Sn_Si at the extrinsic Frank partial in Si (Fd-3m, No. 227) (Burgers vector 1/3⟨111⟩, line along ⟨110⟩, fault plane (111), core structure: 5/7 ring, with every atom fourfold, one defect per 15.4 Å of line) was studied in HSE06 on r²SCAN geometries (remark: the same calculation in r2SCAN missed its lab check), where its defect–dislocation interaction energy, attraction counted as positive, Fermi energy 0.19 eV above the valence band edge equals 0.69 eV and its defect–dislocation interaction energy, attraction counted as positive, Fermi energy 0.8 eV above the valence band edge equals 0.69 eV.
Within HSE06 (partly with r²SCAN force constants) + T-matrix and Boltzmann transport, a S substitutional (SGe) in diamond-cubic Ge (Fd-3m, No. 227) (neutral, 1e20 defects/cm³, 300 K, relaxation-time approximation) (remark: the same calculation in r2SCAN missed its lab check; rough, as its electronic state depends on the k-points; the force constants are rough) is found to have a vibrational frequency below which modes carry 50% of the phonon heat flux of 1.0 THz and a phonon mean free path (MFP) at which cumulative κ reaches 50% of the total of 550 nm.
Within LDA on PBEsol geometries, antisite disorder in RhSi (Pnma) (long-range order parameter 0.76, where 1 is ordered and 0 random) (remark: the lattice partly rebuilt itself on relaxing; a cell changed shape, which a film might not allow) is found to have a g(EF), electronic density of states per atom at the Fermi level of 0.38 states/(eV atom) and an energy per atom relative to the perfect crystal of 0.226 eV per atom.
Within RPBE//r²SCAN+rVV10, the reaction 1/2 O2(g) → O(surface) on O-covered Al(100) at a coverage of 18.9 O atoms/nm², starting from the clean surface (1.27 nm² cell) (remark: r2SCAN+rVV10 missed its lab check; a rebuilt layer, which a real surface needn't reach) is found to have a mean ΔE_rxn from zero up to this coverage of -4.34 eV and an average ΔE of reaction over the coverage range from 12.6 per nm² to the present coverage of -4.45 eV.
a pair of neutral P and Pb atoms in vacuum (lowest electronic state found, head-on collision, by centre-of-mass energy) was studied in scalar-relativistic PBE0 (remark: not checked against measurements; lacks spin-orbit coupling, which matters here), where its internuclear separation at closest approach for E = 1 eV equals 1.849 Å, its internuclear separation at closest approach for E = 3 eV equals 1.764 Å, its internuclear separation at closest approach for E = 10 eV equals 1.595 Å, its internuclear separation at closest approach for E = 30 eV equals 1.371 Å and its internuclear separation at closest approach for E = 100 eV equals 1.087 Å.
Within transition-state theory on r²SCAN+rVV10, MoCl5 adsorbed on a full inhibitor layer of isopropanol (bound by iPrOH → C3H7O* + ½ H2; 4.0 per nm²), less one molecule per cell, on bare tungsten(110) (1.48 nm² cell) (remark: not checked against measurements; with estimated vibrations) is found to have an Arrhenius E_des for intact molecular desorption at 400 °C of 5.20 eV, a log10 of the pre-exponential for desorption of the adsorbed molecule without reaction, in s⁻¹, at 400 °C of 18.7, a lg(k_des/s⁻¹), molecular desorption, T = 250 °C of -31.4, a lg(k_des/s⁻¹), molecular desorption, T = 400 °C of -20.2 and a lg(k_des/s⁻¹), molecular desorption, T = 550 °C of -13.1.
SiH2Cl2 + Al(CH3)3 → SiH2ClCH3 + Al(CH3)2Cl (gas-phase ligand exchange) was studied in CCSD(T)//ωB97X-D3(BJ) (remark: not checked against measurements), where its activation enthalpy at 298 K relative to the separated reactants on the singlet surface equals 66.3 kJ mol⁻¹.
Within ωB97M-V/SMD//B3LYP-D4, the aqueous cleavage of the Si-N bond of Si(NH2)2F-NHSiH3 (a cluster model of silicon nitride) by acid hydrolysis with H3O⁺ (4 further explicit waters, etchant at 1 mol/L, associative path) (remark: this method missed its lab check) is found to have a reactant complex (RC) electronic energy relative to infinitely separated reactants of -65.6 kJ mol⁻¹, an electronic energy of transition state 1 (silicon–oxygen bond formation) referenced to the infinitely separated reactants of -56.5 kJ mol⁻¹, a ΔE_elec of the first intermediate (adduct) vs. separated reactants of -94.2 kJ mol⁻¹, an Eel(TS2, H transfer) − Eel(separated reactants) of -90.2 kJ mol⁻¹, an electronic energy of TS3 (H transfer) relative to the separated reactants of -84.6 kJ mol⁻¹ and an IM3 adduct electronic energy (vs. free reactants) of -135.8 kJ mol⁻¹.
Within harmonic free energies on optB88-vdW//rev-vdW-DF2, a layer of N* adatoms on Si-terminated HfSi(210) (axis convention b < c < a) (1.07 nm² cell) (remark: not checked against measurements; rough, and ignores reactions; a lower bound, as no denser layer was counted) is found to have an equilibrium adsorbate coverage at 200 °C, p(N2) = 10 Pa of 15.9 per nm², an equilibrium adsorbate coverage at 300 °C, p(N2) = 10 Pa of 15.9 per nm² and an equilibrium adsorbate coverage at 400 °C, p(N2) = 10 Pa of 15.9 per nm².
An H atom (neighbours In at 1.79 Å (which has 5 O); nearest O at 2.74 and 2.76 Å) at an O vacancy holding two H (charge 0; as two H on metals; the missing O was bonded to 2 In, 1 Ga and 1 Zn; nearest metals Ga at 1.8 Å, In at 2.2 Å, In at 2.3 Å, Zn at 2.3 Å and In at 3.6 Å) in a-InGaZnO4 obtained at a quenching rate of 270 K ps⁻¹ was studied in HSE06 on r²SCAN geometries (remark: such values missed their lab check, which had only other elements; a learned potential made the glass), where its ²H quadrupole coupling C_Q (eQV_zz/h) equals 0.054 MHz and its quadrupolar asymmetry parameter ηQ equals 0.10.
Within LAK on r²SCAN geometries, the metal with the most spin at an O vacancy holding one H (charge 0; with one electron trapped on metals) in In-Ga-Zn oxide (amorphous, 1:3:6 metal atomic ratio) (remark: not checked against measurements; a learned potential made the glass; the isotropic part lacks core polarization; such forms are almost never the stable ones; most sites may ionize in a larger cell) is found to have an isotropic ⁶⁷Zn hyperfine coupling (mean over 5 sites where that is Zn) of 370 MHz, an isotropic ⁶⁷Zn hyperfine coupling (lowest of 5 sites where that is Zn) of 269 MHz, an isotropic ⁶⁷Zn hyperfine coupling (highest of 5 sites where that is Zn) of 456 MHz and a scatter (1σ) of the isotropic ⁶⁷Zn hyperfine coupling (over 5 sites where that is Zn) of 73 MHz.
Within ωB97M-V//ωB97X-D3(BJ), the gas-phase dissociative electron attachment e⁻ + Mo(NtBu)Br2 → MoBr2 + NtBu⁻ (remark: not checked against measurements) is found to have a 0 K thermochemical threshold energy of 4.51 eV.
The reaction HI(g) → I(surface) + 1/2 H2(g) on I-covered Ir(111) at a coverage of 11.8 I atoms/nm², starting from the clean surface (0.76 nm² cell) was studied in RPBE//r²SCAN+rVV10 (remark: r2SCAN+rVV10 missed its lab check; a rebuilt layer, which a real surface needn't reach), where its mean ΔE_rxn from zero up to this coverage equals -0.31 eV.
an isolated pair of neutral Ne and Os atoms (lowest electronic state found, relative to the separate atoms) was studied in scalar-relativistic r²SCAN (remark: not checked against measurements), where its V(r = 0.25 Å) equals 7265.9 eV, its V(r = 0.3 Å) equals 4652.6 eV, its V(r = 0.35 Å) equals 3098.0 eV, its V(r = 0.4 Å) equals 2148.7 eV, its V(r = 0.45 Å) equals 1535.8 eV and its V(r = 0.5 Å) equals 1116.7 eV.
Within ωB97M-V//ωB97X-D3(BJ), the gas-phase dissociative electron attachment e⁻ + CClBr3 → CClBr2 + Br⁻ (remark: not checked against measurements) is found to have a 0 K thermochemical threshold energy of -1.02 eV.
the first intermediate in the aqueous cleavage of the Si-N bond of Si(NH2)2(OH)-NHSiH3 (a cluster model of silicon nitride) by acid hydrolysis with H3O⁺ (3 further explicit waters, etchant at 1 mol/L, associative path; at this point: adduct) was studied in B3LYP-D4/C-PCM, where its Si–N distance to the leaving group equals 1.727 Å.
the bond-breaking step RhCl(PF3)2* → Rh(PF3)2* + chlorine adatom on rhodium (111) with a preadsorbed NH density of 3.8 nm⁻² (1.57 nm² cell) was studied in rev-vdW-DF2, where its TS Rh···Cl distance (bond cleavage) equals 3.50 Å, its imaginary frequency of the transition state (magnitude, rigid slab) equals 58 1/cm, its Q_ads^TS (Bader, net) equals -0.62 e and its ZPE correction to the forward barrier equals -0.01 eV.
Within optB88-vdW//r²SCAN+rVV10, the reaction O-H* + RuO4 → O-RuO3(OH)* on a-HfO2 with a surface OH coverage of 6.7 per nm² (1.19 nm² cell) (remark: not checked against measurements; one patch of a glass that a learned potential made) is found to have an energy change of reaction from isolated reactants to adsorbed products of 0.06 eV.
Within r²SCAN+rVV10, the reaction CoCp(CO)2 → Co(C5H5)(CO)* + CO (CoCp(CO)2 = dicarbonyl(cyclopentadienyl)cobalt) on amorphous Al2O3 with 7.2 OH per nm² (1.11 nm² cell) (remark: one patch of a glass that a learned potential made; the slab has a lower form) is found to have a Bader charge on the reacting O atom in the transition state of -1.38 e, a Bader charge on the reacting Co atom in the transition state of 0.84 e and a Bader charge on the reacting C atom in the transition state of 0.97 e.
Within r²SCAN on r²SCAN+rVV10 geometries, Fe in place of Al at the 180° domain wall on (21-30) in wurtzite AlN (an IDB* with a kink every 2½ cells, whose step moves those kinks, charge 0, one defect per 82 Å² of wall) (remark: not checked against measurements) is found to have an energy barrier for the domain wall to step through the defect in the easier direction of 0.948 eV, a domain-wall step barrier through the defect, harder direction of 0.950 eV, an overall DW propagation barrier across the defect site (easier direction) of 1.107 eV, an overall barrier to wall passage through the defect, higher-barrier direction of 1.120 eV and a total barrier to moving the same area of domain wall with no defect present of 1.027 eV.
N on S's site in free-standing monolayer GeS (puckered) was studied in r²SCAN+rVV10, where its charge state with the lowest formation energy at midgap EF equals -1 e.
Within transition-state theory on r²SCAN+rVV10, the reaction [C3H7O]* + Ru(EtCp)2 → EtCp* + [C3H7O]Ru(EtCp) (Ru(EtCp)2 = bis(ethylcyclopentadienyl)ruthenium) at a full inhibitor layer of isopropanol (bound by iPrOH → C3H7O* + ½ H2; 5.0 per nm²) on TiN(100) (clean surface) (1.78 nm² cell, gas at 10 Pa) (remark: not checked against measurements; from a constrained structure, not a true saddle; its electronic state is in doubt; the final products' energy is unknown; with estimated vibrations) is found to have a log10(r_net / s⁻¹) per site at 150 °C, competing reactions neglected of -99.0, a log10(r_net / s⁻¹) per site at 250 °C, competing reactions neglected of -80.3 and a log10(r_net / s⁻¹) per site at 350 °C, competing reactions neglected of -67.5.
Within r²SCAN-D4/SMD//B3LYP-D4 with no outer waters, the aqueous conversion of [VOF3(H2O)2] (distorted octahedral, singlet) to [VOF3(H2O)] (square pyramidal, singlet) (balanced by liquid water) (remark: not checked against measurements) is found to have a ΔG°(25 °C) of 4.8 kJ mol⁻¹.
Within scalar-relativistic MP2, an isolated pair of neutral Cl and Sr atoms (lowest electronic state found, relative to the separate atoms) (remark: not checked against measurements) is found to have a V(r = 0.2 Å) of 11762.3 eV, a V(r = 0.35 Å) of 3255.2 eV, a V(r = 0.4 Å) of 2355.9 eV, a V(r = 0.45 Å) of 1706.6 eV, a V(r = 0.5 Å) of 1240.9 eV and a V(r = 0.6 Å) of 709.7 eV.
Sn-for-S substitution in a freestanding 2H-phase MoS2 monolayer was studied in rev-vdW-DF2 (remark: a lower bound, as the guest's own compounds aren't counted; not checked against measurements), where its defect formation energy in the neutral charge state, Mo-rich limit, α-Sn reference equals 1.46 eV and its defect formation energy in the neutral charge state, S-rich limit, α-Sn reference equals 2.80 eV.
Within DFT-r2SCAN, the P42/nmc tetragonal modification of Hf0.5Zr0.5O2 (clamped to the polar phase's (101) plane at +1% biaxial strain, in its own lowest orientation, one quasi-random Hf16Zr16O64 cell) (remark: the same calculation in r2SCAN+rVV10 missed its lab check) is found to have an average low-frequency dielectric constant at constant strain of 77.1, a clamped out-of-plane static dielectric constant, with the fourfold axis tilted about 45° from the normal of 62.1, a lowest principal static dielectric constant at constant strain of 17.4, an intermediate principal value of the clamped static dielectric tensor of 97.8 and a maximum principal value of the clamped static dielectric tensor (constant strain) of 116.2.
Within r²SCAN+rVV10, a Ga atom (in C2H6Ga; bonded to 2 C, and to As of the surface) of reacted GaMe3 (split into C2H6Ga (on As) and CH3 (on Ga)) on bare GaAs(110) (coverage 0.74 per nm²) (remark: other products may be lower) is found to have a shortest Ga–C bond length of 1.95 Å, a maximum Ga–C bond length of 1.96 Å, a Ga–As bond length to the surface of 2.43 Å and a height above the topmost non-hydrogen atom of the adsorbate-free surface of 1.3 Å.
Within vdW-DF2, pyridine adsorbed on Ru(0001), with a full layer of H in fcc hollows (coverage 0.99 per nm², intact) (remark: not checked against measurements) is found to have an Ead (negative values indicate attraction to the surface) of -0.42 eV.
Within transition-state theory on RPBE with PBEsol's prefactor, a lone Mo ad-atom on Pd(100) (remark: the same calculation in r2SCAN+rVV10 missed its lab check on barriers; the adatom is metastable, as it's lower once it enters or rearranges the surface; the program warned about an electronic state; functionals disagree on its spin; the slab's magnetism may be an artefact; the prefactor is assumed, and may be tenfold off; only a scale, as the barrier is under 3 kT) is found to have an adatom-surface atom exchange rate per path at 25 °C of 1.6e+12 s⁻¹, an adatom-surface atom exchange rate per path at 100 °C of 2e+12 s⁻¹, an adatom-surface atom exchange rate per path at 250 °C of 2.7e+12 s⁻¹ and an adatom-surface atom exchange rate per path at 400 °C of 3.1e+12 s⁻¹.
the ionizing electron–GaCl2(NC4H8) collision in the gas phase that yields the GaCl2 cation, a neutral NC4H8 fragment and 2 free electrons (ligand: pyrrolidino) was studied in r²SCAN-D4//ωB97X-D3(BJ) (remark: not checked against measurements), where its 0 K thermochemical threshold energy equals 11.09 eV.
Within TASK, N on O's site near the interface of amorphous HfO2 on amorphous InGaZn4O7 (6.7 Å into the amorphous InGaZn4O7 from interface 1) (remark: one site in one model; shallow levels aren't counted; includes a wider rearrangement of the stack) is found to have an equilibrium trap charge state with EF at Ev of a-InGaZn4O7 of 3 e and a stable charge state at the CBM of amorphous InGaZn4O7 of -1 e.
Within r²SCAN-D4//ωB97X-D3(BJ), the gas-phase dissociative ionization e⁻ + HfCl2 → HfCl + Cl⁺ + 2 e⁻ (remark: not checked against measurements) is found to have a 0 K thermochemical threshold energy of 18.43 eV.